Task: estimate the r²SCAN+SOC result for holes in CuAlGeTe4 in I-4 (remark: The undoped crystal's own electrons and holes change the coefficient by 10 μV/K or more up to 10¹⁸ per cm³ at 300 K, up to 10¹⁹ at 600 K and up to 10²⁰ at 900 K, and the second set's often at heavier doping and lower temperature too. Those values hang on the gap, and on giving electrons and holes the same relaxation time. r2SCAN usually makes a gap too narrow. HSE06 gives these bands a gap of 0.56 eV).
Answer: Seebeck coefficient at 900 K (doping 1e+18 per cm³) 27 μV/K, Seebeck coefficient at 900 K (doping 1e+19 per cm³) 90 μV/K, Seebeck coefficient at 900 K (doping 1e+20 per cm³) 229 μV/K and Seebeck coefficient at 900 K (doping 1e+21 per cm³) 113 μV/K

Task: estimate the HSE06+SOC result for mobile holes (h⁺) in tetragonal Cd2SnGeP4 in I-4, No. 82.
Answer: Seebeck coefficient at 900 K (doping 1e+18 per cm³) 673 μV/K, Seebeck coefficient at 900 K (doping 1e+19 per cm³) 476 μV/K, Seebeck coefficient at 900 K (doping 1e+20 per cm³) 286 μV/K and Seebeck coefficient at 900 K (doping 1e+21 per cm³) 126 μV/K

Q: What does HSE06+SOC give for holes in Nb2PdS6 in C2/m?
A: The Seebeck coefficient at 900 K (doping 1e+18 per cm³) is 2 μV/K, the Seebeck coefficient at 900 K (doping 1e+19 per cm³) is 6 μV/K, the Seebeck coefficient at 900 K (doping 1e+20 per cm³) is 44 μV/K and the Seebeck coefficient at 900 K (doping 1e+21 per cm³) is 36 μV/K.

Task: estimate the r²SCAN+SOC result for mobile holes (h⁺) in monoclinic AgCdInS3 in Cm, No. 8 (remark: The undoped crystal's own electrons and holes change the coefficient by 10 μV/K or more up to 10¹⁸ per cm³ at 600 K and up to 10¹⁹ at 900 K, and the second set's often at heavier doping and lower temperature too. Those values, of which some even have their sign reversed, hang on the gap, and on giving electrons and holes the same relaxation time. r2SCAN usually makes a gap too narrow. HSE06 gives these bands a gap of 1.25 eV).
Answer: Seebeck coefficient at 900 K (doping 1e+18 per cm³) -107 μV/K, Seebeck coefficient at 900 K (doping 1e+19 per cm³) 414 μV/K, Seebeck coefficient at 900 K (doping 1e+20 per cm³) 291 μV/K and Seebeck coefficient at 900 K (doping 1e+21 per cm³) 105 μV/K

Q: What does r²SCAN+SOC give for n-type carriers in mullite-type Bi2Al4O9?
A: The Seebeck coefficient at 900 K (doping 1e+18 per cm³) is -607 μV/K, the Seebeck coefficient at 900 K (doping 1e+19 per cm³) is -410 μV/K, the Seebeck coefficient at 900 K (doping 1e+20 per cm³) is -222 μV/K and the Seebeck coefficient at 900 K (doping 1e+21 per cm³) is -88 μV/K.

Task: estimate the HSE06+SOC result for n-type carriers in orthorhombic Ga4BiAs3 in Amm2, No. 38.
Answer: Seebeck coefficient at 900 K (doping 1e+18 per cm³) -18 μV/K, Seebeck coefficient at 900 K (doping 1e+19 per cm³) -69 μV/K and Seebeck coefficient at 900 K (doping 1e+20 per cm³) -120 μV/K

Q: What does r²SCAN+SOC give for electrons in KV3O8 in P21/m?
A: The Seebeck coefficient at 900 K (doping 1e+18 per cm³) is -743 μV/K, the Seebeck coefficient at 900 K (doping 1e+19 per cm³) is -545 μV/K, the Seebeck coefficient at 900 K (doping 1e+20 per cm³) is -346 μV/K and the Seebeck coefficient at 900 K (doping 1e+21 per cm³) is -148 μV/K.

Q: What does r²SCAN+SOC give for electrons in Nb3S5 in P1 (remark: The undoped crystal's own electrons and holes change the coefficient by 10 μV/K or more up to 10²¹ per cm³ at 300 K, up to 10²¹ at 600 K and up to 10²¹ at 900 K, and the second set's often at heavier doping and lower temperature too. Those values, of which some even have their sign reversed, hang on the overlap, and on giving electrons and holes the same relaxation time. r2SCAN can close a real gap. HSE06 gives these bands no gap)?
A: The Seebeck coefficient at 900 K (doping 1e+18 per cm³) is 77 μV/K, the Seebeck coefficient at 900 K (doping 1e+19 per cm³) is 77 μV/K, the Seebeck coefficient at 900 K (doping 1e+20 per cm³) is 74 μV/K and the Seebeck coefficient at 900 K (doping 1e+21 per cm³) is 31 μV/K.

Task: estimate the HSE06+SOC result for mobile holes (h⁺) in cubic Th3Sb4 in I-43d, No. 220.
Answer: Seebeck coefficient at 900 K (doping 1e+18 per cm³) 15 μV/K, Seebeck coefficient at 900 K (doping 1e+19 per cm³) 29 μV/K, Seebeck coefficient at 900 K (doping 1e+20 per cm³) 132 μV/K and Seebeck coefficient at 900 K (doping 1e+21 per cm³) 104 μV/K

Q: What does r²SCAN+SOC give for mobile holes (h⁺) in trigonal LaScTeO6 in P-31c, No. 163?
A: The Seebeck coefficient at 900 K (doping 1e+18 per cm³) is 847 μV/K, the Seebeck coefficient at 900 K (doping 1e+19 per cm³) is 649 μV/K, the Seebeck coefficient at 900 K (doping 1e+20 per cm³) is 451 μV/K and the Seebeck coefficient at 900 K (doping 1e+21 per cm³) is 255 μV/K.

Q: What does r²SCAN+SOC give for mobile holes (h⁺) in tetragonal NaPdPS4 in I4/mcm, No. 140 (remark: The undoped crystal's own electrons and holes change the coefficient by 10 μV/K or more up to 10¹⁸ per cm³ at 900 K, and the second set's often at heavier doping and lower temperature too. Those values hang on the gap, and on giving electrons and holes the same relaxation time. r2SCAN usually makes a gap too narrow. HSE06 gives these bands a gap of 2.25 eV)?
A: The Seebeck coefficient at 900 K (doping 1e+18 per cm³) is 698 μV/K, the Seebeck coefficient at 900 K (doping 1e+19 per cm³) is 514 μV/K, the Seebeck coefficient at 900 K (doping 1e+20 per cm³) is 318 μV/K and the Seebeck coefficient at 900 K (doping 1e+21 per cm³) is 139 μV/K.

Q: What does HSE06+SOC give for mobile holes (h⁺) in orthorhombic Bi2SeS2 in Immm, No. 71?
A: The Seebeck coefficient at 900 K (doping 1e+18 per cm³) is -19 μV/K, the Seebeck coefficient at 900 K (doping 1e+19 per cm³) is 235 μV/K, the Seebeck coefficient at 900 K (doping 1e+20 per cm³) is 244 μV/K and the Seebeck coefficient at 900 K (doping 1e+21 per cm³) is 95 μV/K.

Q: What does HSE06+SOC give for electrons in BaLa2TiN4 in Cmcm?
A: The Seebeck coefficient at 900 K (doping 1e+18 per cm³) is -649 μV/K, the Seebeck coefficient at 900 K (doping 1e+19 per cm³) is -451 μV/K, the Seebeck coefficient at 900 K (doping 1e+20 per cm³) is -258 μV/K and the Seebeck coefficient at 900 K (doping 1e+21 per cm³) is -89 μV/K.

Q: What does r²SCAN+SOC give for n-type carriers in monoclinic Cu2CdSnSe3S in Cm, No. 8 (remark: The undoped crystal's own electrons and holes change the coefficient by 10 μV/K or more up to 10¹⁸ per cm³ at 300 K, up to 10¹⁹ at 600 K and up to 10¹⁹ at 900 K, and the second set's often at heavier doping and lower temperature too. Those values hang on the gap, and on giving electrons and holes the same relaxation time. r2SCAN usually makes a gap too narrow. HSE06 gives these bands a gap of 0.71 eV)?
A: The Seebeck coefficient at 900 K (doping 1e+18 per cm³) is -58 μV/K, the Seebeck coefficient at 900 K (doping 1e+19 per cm³) is -83 μV/K and the Seebeck coefficient at 900 K (doping 1e+20 per cm³) is -102 μV/K.

Task: estimate the r²SCAN+SOC result for n-type carriers in monoclinic In3SbS6 in P21/m, No. 11.
Answer: Seebeck coefficient at 900 K (doping 1e+18 per cm³) -703 μV/K, Seebeck coefficient at 900 K (doping 1e+19 per cm³) -504 μV/K, Seebeck coefficient at 900 K (doping 1e+20 per cm³) -308 μV/K and Seebeck coefficient at 900 K (doping 1e+21 per cm³) -130 μV/K

Task: estimate the r²SCAN+SOC result for n-type carriers in rhombohedral Y2(CN2)3 (yttrium carbodiimide) in R-3c, No. 167.
Answer: Seebeck coefficient at 900 K (doping 1e+18 per cm³) -800 μV/K, Seebeck coefficient at 900 K (doping 1e+19 per cm³) -601 μV/K, Seebeck coefficient at 900 K (doping 1e+20 per cm³) -403 μV/K and Seebeck coefficient at 900 K (doping 1e+21 per cm³) -207 μV/K